Crystal	Space group	Method	Remark	Result
CaZn	Cmcm	DFT-r2SCAN	-	reflectance at 450 nm 65 %; reflectance at 550 nm 71 %; reflectance at 633 nm 76 %; reflectance at 650 nm 76 %
CCo2FeIn	P4/mmm	DFT-r2SCAN	-	EFG tensor eigenvalue Vzz for In 0.16 ×10²¹ V/m²; In quadrupolar asymmetry parameter ηQ 0.00; abs(CQ) for In 2.90 MHz; highest ν_NQR(In) 0.484 MHz; EFG tensor eigenvalue Vzz for C -0.34 ×10²¹ V/m²; C quadrupolar asymmetry parameter ηQ 0.00
C10H10Cl2N2Si	P-1	DFT-HSE06	-	theoretical electronic band gap 3.57 eV
ordered RhSn0.5Si0.5	Pmmn	DFT-r2SCAN	metallic, and in good metals electrons carry most of the heat	bulk/shear modulus ratio 2.32; longitudinal wave velocity 5.45 km/s; vt 2.85 km/s; average acoustic velocity 3.19 km/s; Debye temperature TD 373 K; minimal lattice thermal conductivity (k_min) 0.96 W/mK
CaFNSr	R3m	DFT-r2SCAN	-	mean atomic volume 17.1 Å³ per atom
Ir2NiSe4	Fd-3m	DFT-r2SCAN	-	E_form -0.34 eV atom⁻¹
GaMn5	Cmmm	DFT-r2SCAN	-	plasma energy ħω_p 3.85 eV; square root of the mean-square Fermi velocity 4.08 ×10⁵ m/s; electrical resistivity times electron MFP 14.2 ×10⁻¹⁶ Ω m²; min. plasma freq. 2.79 eV; Drude plasma energy (maximum over directions) 4.30 eV; product of bulk resistivity and mean free path (ρ0λ) along the optimal axis 11.3 ×10⁻¹⁶ Ω m²
double perovskite MnNiO6Tb2	-	r2SCAN+U	-	electron effective mass for density of states calculations 2.6 m_e; CB effective density of states at room temperature 1.1e+20 cm^-3; energy of the next same-spin conduction band above the lowest conduction band 0.00 eV; spin splitting between the conduction band edges 0.83 eV; hole effective mass 2.0 m_e; hole density-of-states effective mass 1.8 m_e
NbMnRuIr	F-43m	r2SCAN + SOC	-	orbital magnetic moment of niobium with spins along the a axis 0.005 μ_B; orbital magnetic moment of manganese with spins along the a axis 0.021 μ_B; orbital magnetic moment of ruthenium with spins along the a axis 0.015 μ_B; orbital magnetic moment of iridium with spins along the a axis 0.030 μ_B
CaFeP	P4/nmm	r2SCAN+rVV10	-	net spin moment 0.99 μ_B/atom
Ag2HfSc3	P4/mmm	DFT-r2SCAN	-	absolute value of the spin moment μS at the Hf site (SOC included) 0.15 μ_B
SrFe12B6	R-3m	DFT-r2SCAN	-	volume magnetization μ0M 1.51 T; spin polarization of the density of states at the Fermi level -26 %
Li2NpS3	C2/m	r2SCAN shifted to the HSE06 gap	-	theoretical offset of the absorption onset above the band gap 0.09 eV; direct absorption onset at α = 10 μm⁻¹ 3.55 eV; 589 nm absorption coefficient due to k-conserving transitions 0.00 per μm; η_max of an ideal 0.5 μm thick solar cell (direct transitions only) 10.4 %
Al3Hf2V	P63/mmc	DFT-r2SCAN	-	volume-normalized absorption cross section of a small nanosphere in water (400–700 nm) 13 μm²/μm³; volume-normalized absorption cross section of a small nanosphere in water (700–1350 nm) 3.4 μm²/μm³
Au2CsF7	C2/c	DFT-r2SCAN	-	electron effective mass for density of states calculations 11 m_e; CB effective density of states at room temperature 9.5e+20 cm^-3; energy separation to the next conduction band 0.00 eV; hole effective mass 6.5 m_e; hole density-of-states effective mass 6.1 m_e; NV (300 K) 3.8e+20 cm^-3
K2Te2Tl	Ibam	r2SCAN+rVV10	-	interband ε2 at 3 eV 4.6; interband ε2 at 5 eV 8.1
GeV7	Pm-3	DFT-r2SCAN	-	ħω_p (intraband, unscreened) 2.68 eV; energy of the lowest plasmon mode 21.41 eV; −ε′/ε″ (633 nm) 0.10; opaque-surface solar absorptance α_sol 35 %; visible light transmission (VLT) through a 10 nm film 16 %; avg. Im ε_inter for λ from 800 to 2500 nm 72
Rb2SnBr2Cl2	I4/mmm	DFT-HSE06	-	theoretical Eg^dir 1.91 eV; bandgap calculated with spin–orbit coupling (SOC) 1.72 eV; theoretical lowest direct bandgap including spin-orbit interaction 1.72 eV
Rh2TiV	Amm2	DFT-r2SCAN	-	(ρλ)_max (worst transport axis) 26.2 ×10⁻¹⁶ Ω m²
CaMg2CuAu4	R-3m	DFT-r2SCAN	-	avg. Im ε_inter for λ from 800 to 2500 nm 46
CoInPtSc	F-43m	DFT-r2SCAN	-	g(EF) 0.27 per eV per atom
InNbS2	P63/mmc	DFT-r2SCAN	-	colour parameter L* 70; color coordinate a* -5; CIELAB b* -6; metric chroma C*ab 8
CaLa4S8Y3	R-3m	DFT-r2SCAN	-	shortest Y–S distance 2.78 angstrom; shortest Ca–S distance 2.80 angstrom; shortest La–S distance 2.93 angstrom
C14H10N2O9Zn	C2/c	r2SCAN+rVV10	-	electron effective mass 4.40 m_e